Computed values

a-Al₂O₃ functionalized with OH at 7.2 groups/nm², Si atom (in Cl5Si2; bonded to 2 Cl and Si, and to O of the surface) of the adsorbed product of the step O-H* + Si2Cl6 → O-Si(SiCl3)Cl2* + HCl (SiCl3 = trichlorosilyl), surface coverage 0.90 nm⁻² by r2SCAN on r2SCAN+rVV10 geometries (remark: one small patch, and a learned potential made the glass; the surface is metastable, as it has a lower form; the product may have lower forms) => ground-state q_Bader(Si) 2.50 e, Si Bader charge (core-hole state, incl. hole charge) 1.72 e, screening electrons gained by the adsorbate with the core hole (Bader count, which overstates charge transfer) 0.26
bare Al(111) slab, Si atom (in SiH2; bonded to 2 H, and to 2 Al of the surface) of the adsorbed product of the step SiH3* → SiH2* + H* (earlier: SiH4 dissociates at its bond to H), surface coverage 0.91 nm⁻² by r2SCAN on r2SCAN+rVV10 geometries (remark: the product may have lower forms) => ground-state q_Bader(Si) 0.22 e, Si Bader charge (core-hole state, incl. hole charge) -0.26 e, screening electrons gained by the adsorbate with the core hole (Bader count, which overstates charge transfer) 0.85
adsorbate-free β-Si₃N₄(0001), Si atom (bonded to 2 H and 2 N, and to N of the surface) of intact adsorbed SiH2(NHtBu)2, surface coverage 0.67 nm⁻² by r2SCAN on r2SCAN+rVV10 geometries (remark: the surface is metastable, as it has a lower form; partly dissociated, with a bond stretched by over 18%; at best metastable, as a reacted form is lower) => ground-state q_Bader(Si) 2.84 e, Si Bader charge (core-hole state, incl. hole charge) 2.30 e, screening electrons gained by the adsorbate with the core hole (Bader count, which overstates charge transfer) 0.38
bare 4H-SiC(11-20), surface Si atom (bonded to 3 C, and to C of the adsorbate; 0.1 Å below the adsorbate-free surface's top heavy atom; Si-C 1.82 to 1.92 Å, Si-adsorbate C 1.91 Å) beside intact adsorbed aniline, coverage 0.93 per nm² by r2SCAN on r2SCAN+rVV10 geometries => ground-state q_Bader(Si) 2.74 e, Si Bader charge (core-hole state, incl. hole charge) 1.69 e
α-cristobalite SiO₂(101) with OSiMe3 and OH coverages of 2.4 and 2.4 nm⁻², Si atom (bonded to 2 H, and to O of the surface) of intact adsorbed SiH2, surface coverage 0.61 nm⁻² by r2SCAN on r2SCAN+rVV10 geometries (remark: one of several forms of this termination; at best metastable, as a reacted form is lower) => ground-state q_Bader(Si) 1.43 e, Si Bader charge (core-hole state, incl. hole charge) 1.23 e, screening electrons gained by the adsorbate with the core hole (Bader count, which overstates charge transfer) 0.34
Si(100)-(2×1), with one OH and one H on each dimer, and every OH on the same side of the row, Si atom (in Cl4Si2; bonded to 3 Cl and Si) of the adsorbed product of the step O-H* + O-Si(SiCl3)Cl2* → (O)2Si(SiCl3)Cl* + HCl (earlier: Si2Cl6 binds at O-H and loses Cl as HCl; SiCl3 = trichlorosilyl), coverage 0.85 per nm² by r2SCAN on r2SCAN+rVV10 geometries (remark: the surface is metastable, as it has a lower form; the product may have lower forms) => ground-state q_Bader(Si) 2.06 e, Si Bader charge (core-hole state, incl. hole charge) 1.35 e, screening electrons gained by the adsorbate with the core hole (Bader count, which overstates charge transfer) 0.14
O₄SiZr [I4₁/amd], F-for-O substitution adjacent to a N-for-O substitution, q = 0 by r2SCAN => Bader charge of one Si atom 1.1 Å from the defect center 3.14 e, Bader charge of one Zr atom 2.0 Å from the defect center 2.70 e, Bader charge of one O atom 2.4 Å from the defect center -1.48 e, Bader charge of one O atom 2.5 Å from the defect center -1.49 e, average partial charge from Bader analysis of 2 oxygen atoms 2.6 Å away from the defect center -1.49 e, Bader charge of one O atom 3.1 Å from the defect center -1.50 e
AlN, Si-for-Al substitution adjacent to a Si-for-Al substitution, charge 0, atom: Si with 4 N at 1.71 to 1.80 Å, part of the defect by r2SCAN => Si Bader charge q (ground state) 3.02 e
sinoite (N₂OSi₂), C-for-N substitution adjacent to a N vacancy defect, charge +2, atom: Si with 1 O at 1.60 Å, 1 N at 1.68 Å and 1 C at 1.70 Å, 1.7 Å from the defect by r2SCAN => Si Bader charge q (ground state) 2.82 e, change in Si Bader charge relative to the perfect crystal -0.31 e
bare C54-TiSi2(001), surface Si atom (bonded to 2 Si and 3 Ti, and to N of the adsorbate; 0.1 Å below the adsorbate-free surface's top heavy atom) beside intact adsorbed NH, coverage 0.64 per nm² by r2SCAN on r2SCAN+rVV10 geometries (remark: the thin slab distorts; the surface is metastable, as it has a lower form) => ground-state q_Bader(Si) 0.11 e, Si Bader charge (core-hole state, incl. hole charge) -0.49 e